DFT results

When InSeBr (indium selenide bromide) [No. 156] is calculated with r²SCAN+D3(BJ), the onset of strong absorption (10 per μm) is 2.863 eV, the reflectance at 589 nm is 21.76 %, the refractive index at 589 nm is 2.749, the extinction coefficient at 589 nm is 0.012, the refractive index at 193 nm is 2.066 and the extinction coefficient at 193 nm is 2.024. When Ga2Al2P3As [No. 156] is calculated with TASK, the onset of strong absorption (10 per μm) is 3.637 eV, the reflectance at 589 nm is 23.61 %, the refractive index at 589 nm is 2.891, the extinction coefficient at 589 nm is 0.000, the refractive index at 193 nm is 2.296 and the extinction coefficient at 193 nm is 2.996. When Ba3As2S8 [No. 164] is calculated with mBJ, the onset of strong absorption (10 per μm) is 3.706 eV, the reflectance at 589 nm is 16.08 %, the refractive index at 589 nm is 2.339, the extinction coefficient at 589 nm is 0.000, the refractive index at 193 nm is 2.647 and the extinction coefficient at 193 nm is 1.696. We ran PBEsol on double perovskite MoMgBa2O6 and found that its onset of strong absorption (10 per μm) is 2.797 eV, its reflectance at 589 nm is 19.88 %, its refractive index at 589 nm is 2.609, its extinction coefficient at 589 nm is 0.001, its refractive index at 193 nm is 2.510 and its extinction coefficient at 193 nm is 0.202. We ran HSE06 on Tl2PtF6 [No. 164] and found that its onset of strong absorption (10 per μm) is 4.066 eV, its reflectance at 589 nm is 9.663 %, its refractive index at 589 nm is 1.902, its extinction coefficient at 589 nm is 0.000, its refractive index at 193 nm is 2.226 and its extinction coefficient at 193 nm is 0.057. When Zn2MgCa3N2As2 [No. 6] is calculated with r2SCAN, the onset of strong absorption (10 per μm) is 2.413 eV, the reflectance at 589 nm is 30.73 %, the refractive index at 589 nm is 3.481, the refractive index at 193 nm is 1.601 and the extinction coefficient at 193 nm is 1.757. We ran PBEsol on CaCsSbCl6 [No. 149] ((0001) biaxial strain, ε∥ = +1%, ε⊥ = 0) and found that its onset of strong absorption (10 per μm) is 3.564 eV, its reflectance at 589 nm is 10.92 %, its refractive index at 589 nm is 1.987, its extinction coefficient at 589 nm is 0.000, its refractive index at 193 nm is 1.114 and its extinction coefficient at 193 nm is 0.189. When NaHSe [Ama2] is calculated with HSE06+D3(BJ), the onset of strong absorption (10 per μm) is 4.322 eV, the reflectance at 589 nm is 9.228 %, the refractive index at 589 nm is 1.873, the extinction coefficient at 589 nm is 0.000, the refractive index at 193 nm is 2.330 and the extinction coefficient at 193 nm is 1.119. We ran r²SCAN+D3(BJ) on Al2Mg3P4 [No. 15] and found that its onset of strong absorption (10 per μm) is 3.136 eV, its reflectance at 589 nm is 28.00 %, its refractive index at 589 nm is 3.248, its extinction coefficient at 589 nm is 0.002, its refractive index at 193 nm is 1.665 and its extinction coefficient at 193 nm is 2.876. When CS2 (carbon disulfide) [No. 64] ((001)-plane biaxial strain: -1.6%) is calculated with CAM-B3LYP, the onset of strong absorption (10 per μm) is 7.146 eV, the reflectance at 589 nm is 8.736 %, the refractive index at 589 nm is 1.839, the extinction coefficient at 589 nm is 0.000, the refractive index at 193 nm is 2.477 and the extinction coefficient at 193 nm is 0.000. We ran GW (G0W0@HSE06) on Ge3SeTe2 [No. 139] and found that its onset of strong absorption (10 per μm) is 0.610 eV, its reflectance at 589 nm is 74.99 %, its refractive index at 589 nm is 3.549, its extinction coefficient at 589 nm is 6.006, its refractive index at 193 nm is 1.324 and its extinction coefficient at 193 nm is 1.211. When CuCsC2 [No. 123] (constrained to the RbCuC2 lattice) is calculated with HSE06, the onset of strong absorption (10 per μm) is 3.566 eV, the reflectance at 589 nm is 9.656 %, the refractive index at 589 nm is 1.902, the extinction coefficient at 589 nm is 0.000, the refractive index at 193 nm is 1.411 and the extinction coefficient at 193 nm is 0.303. We ran mTASK on KCN (potassium cyanide) [No. 9] and found that its onset of strong absorption (10 per μm) is 8.555 eV, its reflectance at 589 nm is 2.845 %, its refractive index at 589 nm is 1.406, its extinction coefficient at 589 nm is 0.000, its refractive index at 193 nm is 1.524 and its extinction coefficient at 193 nm is 0.000. In experiments on KCN (Fm-3m), the refractive index is 1.41 (single crystal, at 589 nm, 298 K). When Rb2NaCoH6 [P-3m1] (+3.6% shear strain between [0001] and [1-100]) is calculated with rMS-RPBEl, the onset of strong absorption (10 per μm) is 4.502 eV, the reflectance at 589 nm is 7.094 %, the refractive index at 589 nm is 1.726, the extinction coefficient at 589 nm is 0.000, the refractive index at 193 nm is 1.247 and the extinction coefficient at 193 nm is 0.550. When Lu2MoWN6 [R3] is calculated with r2SCAN, the onset of strong absorption (10 per μm) is 1.936 eV, the reflectance at 589 nm is 42.46 %, the refractive index at 589 nm is 4.517, the refractive index at 193 nm is 2.264 and the extinction coefficient at 193 nm is 1.557. We ran HSE06 on β-silver bismuth selenide and found that its onset of strong absorption (10 per μm) is 1.914 eV, its reflectance at 589 nm is 46.98 %, its refractive index at 589 nm is 5.219, its extinction coefficient at 589 nm is 0.835, its refractive index at 193 nm is 0.946 and its extinction coefficient at 193 nm is 1.528.